DFT results

compound  case  functional  remark  result
gas-phase reaction Li(acac) → Li + acac  acac: acetylacetonato  a collision-limit estimate on PBE0-D3(BJ)  not checked against measurements  upper-limit estimate of log10(k∞ / s⁻¹) at T = 200 °C -34.0; upper-limit estimate of log10(k∞ / s⁻¹) at T = 300 °C -25.0; upper-limit estimate of log10(k∞ / s⁻¹) at T = 400 °C -18.7
gas-phase reaction Se(OiPr)2 → Se(OiPr) + OiPr  -  a collision-limit estimate on ωB97M-V//PBE0-D3(BJ)  not checked against measurements  upper-limit estimate of log10(k∞ / s⁻¹) at T = 200 °C -6.4; upper-limit estimate of log10(k∞ / s⁻¹) at T = 300 °C -1.7; upper-limit estimate of log10(k∞ / s⁻¹) at T = 400 °C 1.6
gas-phase reaction ZrCl2(OH)2 → ZrCl(OH)2 + Cl  -  a collision-limit estimate on r2SCAN-D4//PBE0-D3(BJ)  not checked against measurements  upper-limit estimate of log10(k∞ / s⁻¹) at T = 200 °C -37.7; upper-limit estimate of log10(k∞ / s⁻¹) at T = 300 °C -28.3; upper-limit estimate of log10(k∞ / s⁻¹) at T = 400 °C -21.6
the gas-phase reaction GaCl2I → GaCl2 + I  -  a collision-limit estimate on ωB97M-V//PBE0-D3(BJ)  not checked against measurements  upper-limit estimate of log10(k∞ / s⁻¹) at T = 200 °C -13.0; upper-limit estimate of log10(k∞ / s⁻¹) at T = 300 °C -7.8; upper-limit estimate of log10(k∞ / s⁻¹) at T = 400 °C -4.2
the gas-phase reaction P(CF3)3 → P(CF3)2 + CF3  -  a collision-limit estimate on r2SCAN-D4//PBE0-D3(BJ)  not checked against measurements  upper-limit estimate of log10(k∞ / s⁻¹) at T = 200 °C -9.0; upper-limit estimate of log10(k∞ / s⁻¹) at T = 300 °C -3.9; upper-limit estimate of log10(k∞ / s⁻¹) at T = 400 °C -0.3
gas-phase reaction [Sc(NHMe)3]2 → 2 Sc(NHMe)3  -  a collision-limit estimate on ωB97M-V//PBE0-D3(BJ)  not checked against measurements  upper-limit estimate of log10(k∞ / s⁻¹) at T = 200 °C -7.6; upper-limit estimate of log10(k∞ / s⁻¹) at T = 300 °C -2.8; upper-limit estimate of log10(k∞ / s⁻¹) at T = 400 °C 0.6
the gas-phase reaction Ir(OAc)3 → Ir(OAc)2 + OAc  -  a collision-limit estimate on PBE0-D3(BJ)  not checked against measurements  upper-limit estimate of log10(k∞ / s⁻¹) at T = 200 °C -13.9; upper-limit estimate of log10(k∞ / s⁻¹) at T = 300 °C -7.9; upper-limit estimate of log10(k∞ / s⁻¹) at T = 400 °C -3.8
the gas-phase reaction [ZnCl(SH)]2 → 2 ZnCl(SH)  -  a collision-limit estimate on CCSD(T)//PBE0-D3(BJ)  not checked against measurements  upper-limit estimate of log10(k∞ / s⁻¹) at T = 200 °C 7.6; upper-limit estimate of log10(k∞ / s⁻¹) at T = 300 °C 9.5; upper-limit estimate of log10(k∞ / s⁻¹) at T = 400 °C 10.8
gas-phase reaction Cr(CO)5(PH3) → Cr(CO)4(PH3) + CO  -  a collision-limit estimate on CCSD(T)//PBE0-D3(BJ)  not checked against measurements; the program warned about an electronic state  upper-limit estimate of log10(k∞ / s⁻¹) at T = 200 °C -0.7; upper-limit estimate of log10(k∞ / s⁻¹) at T = 300 °C 2.8; upper-limit estimate of log10(k∞ / s⁻¹) at T = 400 °C 5.2
gas-phase reaction Hf(NMe2)3(OH) → Hf(NMe2)2(OH) + NMe2  -  a collision-limit estimate on r2SCAN-D4//PBE0-D3(BJ)  not checked against measurements  upper-limit estimate of log10(k∞ / s⁻¹) at T = 200 °C -20.3; upper-limit estimate of log10(k∞ / s⁻¹) at T = 300 °C -13.4; upper-limit estimate of log10(k∞ / s⁻¹) at T = 400 °C -8.5
the gas-phase reaction GeH2Me2 → GeHMe2 + H  -  a collision-limit estimate on ωB97M-V//PBE0-D3(BJ)  not checked against measurements  upper-limit estimate of log10(k∞ / s⁻¹) at T = 200 °C -21.9; upper-limit estimate of log10(k∞ / s⁻¹) at T = 300 °C -15.1; upper-limit estimate of log10(k∞ / s⁻¹) at T = 400 °C -10.3
gas-phase reaction SnBr4 → SnBr3 + Br  -  a collision-limit estimate on r2SCAN-D4//PBE0-D3(BJ)  not checked against measurements  upper-limit estimate of log10(k∞ / s⁻¹) at T = 200 °C -13.1; upper-limit estimate of log10(k∞ / s⁻¹) at T = 300 °C -7.7; upper-limit estimate of log10(k∞ / s⁻¹) at T = 400 °C -4.0
gas-phase reaction [AlCl2(NH2)]2 → 2 AlCl2(NH2)  -  a collision-limit estimate on ωB97M-V//PBE0-D3(BJ)  not checked against measurements  upper-limit estimate of log10(k∞ / s⁻¹) at T = 200 °C -9.9; upper-limit estimate of log10(k∞ / s⁻¹) at T = 300 °C -4.5; upper-limit estimate of log10(k∞ / s⁻¹) at T = 400 °C -0.8
the gas-phase reaction Al(hmds)3 → Al(hmds)2 + hmds  hmds: bis(trimethylsilyl)amido  a collision-limit estimate on ωB97M-V//PBE0-D3(BJ)  not checked against measurements  upper-limit estimate of log10(k∞ / s⁻¹) at T = 200 °C -29.8; upper-limit estimate of log10(k∞ / s⁻¹) at T = 300 °C -20.4; upper-limit estimate of log10(k∞ / s⁻¹) at T = 400 °C -13.8
gas-phase reaction [Mg(SiH3)2]2 → 2 Mg(SiH3)2  -  a collision-limit estimate on PBE0-D3(BJ)  not checked against measurements  upper-limit estimate of log10(k∞ / s⁻¹) at T = 200 °C 8.4; upper-limit estimate of log10(k∞ / s⁻¹) at T = 300 °C 10.2; upper-limit estimate of log10(k∞ / s⁻¹) at T = 400 °C 11.5
the gas-phase reaction SiCl3(OSiH3) → SiCl2(OSiH3) + Cl  -  a collision-limit estimate on ωB97M(2)//PBE0-D3(BJ)  not checked against measurements  upper-limit estimate of log10(k∞ / s⁻¹) at T = 200 °C -34.4; upper-limit estimate of log10(k∞ / s⁻¹) at T = 300 °C -25.3; upper-limit estimate of log10(k∞ / s⁻¹) at T = 400 °C -19.0
gas-phase reaction TiI(NMe2)3 → TiI(NMe2)2 + NMe2  -  a collision-limit estimate on PBE0-D3(BJ)  not checked against measurements  upper-limit estimate of log10(k∞ / s⁻¹) at T = 200 °C -14.3; upper-limit estimate of log10(k∞ / s⁻¹) at T = 300 °C -8.2; upper-limit estimate of log10(k∞ / s⁻¹) at T = 400 °C -3.9
gas-phase reaction Si2H6 → SiH3 + SiH3  -  a collision-limit estimate on ωB97M(2)//PBE0-D3(BJ)  not checked against measurements  upper-limit estimate of log10(k∞ / s⁻¹) at T = 200 °C -17.4; upper-limit estimate of log10(k∞ / s⁻¹) at T = 300 °C -11.3; upper-limit estimate of log10(k∞ / s⁻¹) at T = 400 °C -7.0
gas-phase reaction SnH3(iPr) → SnH3 + iPr  -  a collision-limit estimate on CCSD(T)//PBE0-D3(BJ)  not checked against measurements  upper-limit estimate of log10(k∞ / s⁻¹) at T = 200 °C -9.8; upper-limit estimate of log10(k∞ / s⁻¹) at T = 300 °C -4.9; upper-limit estimate of log10(k∞ / s⁻¹) at T = 400 °C -1.4
the gas-phase reaction Ru(dmp)2 → Ru(dmp) + dmp  dmp: 3-dimethylaminopropyl  a collision-limit estimate on CCSD(T)//PBE0-D3(BJ)  not checked against measurements; a ground state's spin is unsure; a large T1 diagnostic  upper-limit estimate of log10(k∞ / s⁻¹) at T = 200 °C -22.6; upper-limit estimate of log10(k∞ / s⁻¹) at T = 300 °C -14.7; upper-limit estimate of log10(k∞ / s⁻¹) at T = 400 °C -9.1
the gas-phase reaction GaCpMe2 → GaCpMe + Me  -  a collision-limit estimate on CCSD(T)//PBE0-D3(BJ)  not checked against measurements  upper-limit estimate of log10(k∞ / s⁻¹) at T = 200 °C -15.4; upper-limit estimate of log10(k∞ / s⁻¹) at T = 300 °C -9.5; upper-limit estimate of log10(k∞ / s⁻¹) at T = 400 °C -5.3
the gas-phase reaction [ZnCl(OH)]2 → 2 ZnCl(OH)  -  a collision-limit estimate on ωB97M-V//PBE0-D3(BJ)  not checked against measurements  upper-limit estimate of log10(k∞ / s⁻¹) at T = 200 °C -0.6; upper-limit estimate of log10(k∞ / s⁻¹) at T = 300 °C 2.7; upper-limit estimate of log10(k∞ / s⁻¹) at T = 400 °C 5.0
gas-phase reaction AlCl2(NEt2) → AlCl2 + NEt2  -  a collision-limit estimate on PBE0-D3(BJ)  not checked against measurements  upper-limit estimate of log10(k∞ / s⁻¹) at T = 200 °C -20.3; upper-limit estimate of log10(k∞ / s⁻¹) at T = 300 °C -13.3; upper-limit estimate of log10(k∞ / s⁻¹) at T = 400 °C -8.4
gas-phase reaction [Bi(OSiMe3)3]2 → 2 Bi(OSiMe3)3  -  a collision-limit estimate on PBE0-D3(BJ)  not checked against measurements  upper-limit estimate of log10(k∞ / s⁻¹) at T = 200 °C 10.8; upper-limit estimate of log10(k∞ / s⁻¹) at T = 300 °C 12.7
gas-phase reaction Cr(acnac)3 → Cr(acnac)2 + acnac  acnac: 4-methylamino-3-penten-2-onato  a collision-limit estimate on ωB97M(2)//PBE0-D3(BJ)  not checked against measurements  upper-limit estimate of log10(k∞ / s⁻¹) at T = 200 °C -14.3; upper-limit estimate of log10(k∞ / s⁻¹) at T = 300 °C -8.0; upper-limit estimate of log10(k∞ / s⁻¹) at T = 400 °C -3.5
gas-phase reaction La(tBu)3 → La(tBu)2 + tBu  -  a collision-limit estimate on CCSD(T)//PBE0-D3(BJ)  not checked against measurements; the program warned about an electronic state  upper-limit estimate of log10(k∞ / s⁻¹) at T = 200 °C -5.5; upper-limit estimate of log10(k∞ / s⁻¹) at T = 300 °C -1.0; upper-limit estimate of log10(k∞ / s⁻¹) at T = 400 °C 2.1
gas-phase reaction Ti(SMe)4 → Ti(SMe)3 + SMe  -  a collision-limit estimate on PBE0-D3(BJ)  not checked against measurements  upper-limit estimate of log10(k∞ / s⁻¹) at T = 200 °C -12.7; upper-limit estimate of log10(k∞ / s⁻¹) at T = 300 °C -7.2; upper-limit estimate of log10(k∞ / s⁻¹) at T = 400 °C -3.3
gas-phase reaction ScHCl2 → ScCl2 + H  -  a collision-limit estimate on ωB97M(2)//PBE0-D3(BJ)  not checked against measurements  upper-limit estimate of log10(k∞ / s⁻¹) at T = 200 °C -15.5; upper-limit estimate of log10(k∞ / s⁻¹) at T = 300 °C -10.0; upper-limit estimate of log10(k∞ / s⁻¹) at T = 400 °C -6.1
gas-phase reaction PCl2Br → PCl2 + Br  -  a collision-limit estimate on PBE0-D3(BJ)  not checked against measurements  upper-limit estimate of log10(k∞ / s⁻¹) at T = 200 °C -11.5; upper-limit estimate of log10(k∞ / s⁻¹) at T = 300 °C -6.7; upper-limit estimate of log10(k∞ / s⁻¹) at T = 400 °C -3.3
gas-phase reaction [AlH2(NEt2)]2 → 2 AlH2(NEt2)  -  a collision-limit estimate on CCSD(T)//PBE0-D3(BJ)  not checked against measurements  upper-limit estimate of log10(k∞ / s⁻¹) at T = 200 °C -4.9; upper-limit estimate of log10(k∞ / s⁻¹) at T = 300 °C -0.5; upper-limit estimate of log10(k∞ / s⁻¹) at T = 400 °C 2.6
gas-phase reaction TiCl3(OtBu) → TiCl2(OtBu) + Cl  -  a collision-limit estimate on CCSD(T)//PBE0-D3(BJ)  not checked against measurements  upper-limit estimate of log10(k∞ / s⁻¹) at T = 200 °C -25.7; upper-limit estimate of log10(k∞ / s⁻¹) at T = 300 °C -18.2; upper-limit estimate of log10(k∞ / s⁻¹) at T = 400 °C -12.9
gas-phase reaction CaCl2 → CaCl + Cl  -  a collision-limit estimate on CCSD(T)//PBE0-D3(BJ)  not checked against measurements  upper-limit estimate of log10(k∞ / s⁻¹) at T = 200 °C -36.4; upper-limit estimate of log10(k∞ / s⁻¹) at T = 300 °C -27.2; upper-limit estimate of log10(k∞ / s⁻¹) at T = 400 °C -20.7